[PBEsol] Se (P3121), Cl substituting for Se, under -2.25% of biaxial strain in the (0001) plane, 1 in 27: lattice constant a = 3.974 angstrom, c = 5.203 angstrom, average of the 2 shortest interatomic distances from the doping site = 2.591 angstrom, volumetric strain based on volume per atom = 0.621 %
[HSE06] InAs (P3m1), neutral As-on-In antisite, 36-atom cell (remark: doubtful): theoretical widest band gap in the vicinity of the Fermi level = 0.547 eV, theoretical HOMO-LUMO energy gap ΔE_HL = 0.547 eV; vs experiment: undoped InAs (phase not stated): band gap 0.36 eV (direct, approximate value)
[PBE] δ′-Ti2N (I41/amd), (001) surface, 4.4 Å film: specific surface energy = 1.72 J/m^2
[PBEsol] RuCuAl2 (Cmme, #67) (remark: without LO-TO splitting): highest Γ-point phonon frequency = 491 cm⁻¹
[PBE] RuIr (P4/mmm), (110) surface, 7.6 Å film (remark: doubtful: it includes the strain energy of another functional's geometry): specific surface energy = 3.02 J/m^2
[PW91] Pt3Au (C2/c): near-Fermi-level density of states (DOS, window half-width ≈ 0.2 eV) = 1.220 states/eV per atom
[PBEsol] PtCoO2 (R-3m, #166), neutral platinum antisite on the cobalt site (Pt_{Co}), 28-atom cell: average outward relaxation of the first-neighbor shell around the defect = 0.102 angstrom, largest host-atom relaxation distance = 0.104 angstrom
[PBEsol] BaSrZrTiO6 (I-4, #82): mass density = 5.771 g/cm³, average nearest-neighbor distance ⟨d_NN⟩ = 2.134 angstrom, lattice constant a = 5.709 angstrom, c = 8.123 angstrom, average distance d_avg from Zr to the 6 nearest atoms = 2.088 angstrom, average distance d_avg from Ti to the 6 nearest atoms = 1.971 angstrom
[PBE] NbVN2 (P-6, #174) (remark: doubtful: it includes the strain energy of another functional's geometry): ΔH_f = -1.09 eV/atom
[r2SCAN+D3(BJ)-ATM] Au4Al5Ga3 (P-43m, #215), neutral gallium antisite on the gold site (Ga_{Au}), 24-atom cell, from the pure elements (remark: doubtful: it includes the strain energy of another functional's geometry): defect formation energy = 1.21 eV
[HSEsol] Cu2MnSiS4 (Pmn2_1, #31): net magnetic moment μ = 0.62 μB per atom
[WC] altaite (PbTe), (001) slab, 9.7 Å film: specific surface energy = 0.27 J/m^2